Simulation summary

crystal, symmetry, case, method, remark, result
Ni2Al3, P-3m1, "dissolved Ga, rich limits set by the pure elements or spontaneous vacancies, ignoring other compounds", RPBE on r2SCAN geometries, the same calculation in r2SCAN missed its lab check; this route is in doubt, "equilibrium activation energy for diffusion by the Ni vacancy mechanism, relative to its most stable site (Ni-rich limit) 6.54 eV; equilibrium activation energy for diffusion by the Al vacancy mechanism, relative to its most stable site (Ni-rich limit) 2.42 eV; equilibrium activation energy for diffusion by the Ni vacancy mechanism, relative to its most stable site (Al-rich limit) 2.81 eV; equilibrium activation energy for diffusion by the Al vacancy mechanism, relative to its most stable site (Al-rich limit) 3.64 eV"
Ni1 Si1, Pnma, "Sc solute, rich limits set by the pure elements or spontaneous vacancies, ignoring other compounds", r2SCAN, this method missed its lab check; this route is in doubt, "equilibrium activation energy for diffusion by the Ni vacancy mechanism, relative to its most stable site (Ni-rich limit) 6.48 eV; equilibrium activation energy for diffusion by the Ni vacancy mechanism, relative to its most stable site (Si-rich limit) 3.64 eV"